Compound  Symmetry  System  Method  Result
K3Cl2Br  P-6m2, hexagonal  P-6m2 order with 38% unlike pairs  DFT-PBE  lattice constant a 4.440 Å; lattice constant c 11.90 Å; density 2.191 g/cm³; mean distance to the nearest neighbour 3.220 Å
BiSb3Te6  R3m, rhombohedral  +1.2% uniaxial strain along [1-100]  PBE+D3(BJ)  lattice constant a 4.338 Å; lattice constant c 59.57 Å; density 6.929 g/cm³; mean distance to the nearest neighbour 3.051 Å; shortest distance from Bi to its first shell of neighbours 3.062 Å; longest distance from Bi to its first shell of neighbours 3.236 Å